At the r2SCAN level, IrRuLa$_2$P$_2$O$_2$ (P$\bar{4}$m2) shows an occupation n_5d per Ir atom of 7.8, a mean energy of the filled iridium 5d states measured from the Fermi level of -4.05 eV, an occupation n_3p per P atom of 3.4, a mean energy of the filled phosphorus 3p states measured from the Fermi level of -4.87 eV, an occupation n_2p per O atom of 4.6 and a mean energy of the filled oxygen 2p states measured from the Fermi level of -4.25 eV. According to r2SCAN+U shifted to the HSE06 gap, rubidium iron oxide (Rb$_5$Fe$_3$O$_6$) (I$\bar{4}$2d) has a direct optical absorption onset E$_{onset}$ at 1 μm⁻¹ of 3.71 eV, a theoretical absorption onset energy minus bandgap of 0.83 eV, a direct optical absorption onset E$_{onset}$ at 10 μm⁻¹ of 3.82 eV, a direct absorption coefficient at 589 nm of 0.00 per μm and an ideal PCE at 0.5 μm absorber thickness (direct transitions only) of 0.5 %. At the r2SCAN level, the Mg-Ag-Ga compound Mg$_4$Ag$_{15}$Ga (P4/mmm) shows a mean Mg Bader volume of 6.2 Å^3, a mean Ag Bader volume of 20.4 Å^3 and a mean Ga Bader volume of 15.8 Å^3. According to r2SCAN, the Zr-Ir-Ga compound Zr$_4$IrGa (I422) has an average net Bader charge per Zr atom of 0.89 e, an average net Bader charge per Ir atom of -2.25 e and an average net Bader charge per Ga atom of -1.30 e. At the HSE06 level, C$_7$H$_{11}$NOS (P$\bar{1}$) shows a theoretical minimum direct energy gap of 5.21 eV and a theoretical band gap with SOC of 5.21 eV. According to r2SCAN+rVV10, La2SnSb (Cmcm) has an elastic stiffness constant C$_{11}$ of 98.8 GPa, an elastic stiffness constant C$_{12}$ of 27.8 GPa, an elastic stiffness constant C$_{13}$ of 60.9 GPa, an elastic stiffness constant C$_{22}$ of 114 GPa, an elastic stiffness constant C$_{23}$ of 18.6 GPa and an elastic stiffness constant C$_{33}$ of 94.3 GPa. At the r2SCAN level, Pa$_5$CN$_4$ (Immm) shows a density of states at the Fermi level with spin-orbit coupling of 0.57 per eV per atom. At the r2SCAN level, the V-Ir compound V$_7$Ir (I4/mmm) shows a σ$_{abs}$/V for a small spherical nanoparticle in water at λ = 400–700 nm of 10 μm²/μm³ and a σ$_{abs}$/V for a small spherical nanoparticle in water at λ = 700–1350 nm of 3.7 μm²/μm³. According to r2SCAN+rVV10, the Sr-Ir-Zn compound Sr$_6$IrZn (C2/m) has an average net Bader charge per Sr atom of 0.87 e, an average net Bader charge per Ir atom of -3.09 e and an average net Bader charge per Zn atom of -2.16 e. At the r2SCAN level, the La-Pt-Al compound La$_2$Pt$_9$Al (Cmmm) shows a modulus of the aluminum nuclear quadrupole coupling e²Qq/h of 12.2 MHz and a highest nuclear quadrupole resonance frequency of aluminum of 3.56 MHz. At the r2SCAN+U level, Cu$_2$NiV$_3$P$_6$O$_{24}$ (P1) shows a bulk elastic modulus of 133 GPa. At the r2SCAN level, the Zr-Ti-Ga compound Zr$_4$TiGa$_3$ (Pmm2) shows an occupation n_4p per Ga atom of 2.4 and a mean energy of the filled gallium 4p states measured from the Fermi level of -2.19 eV.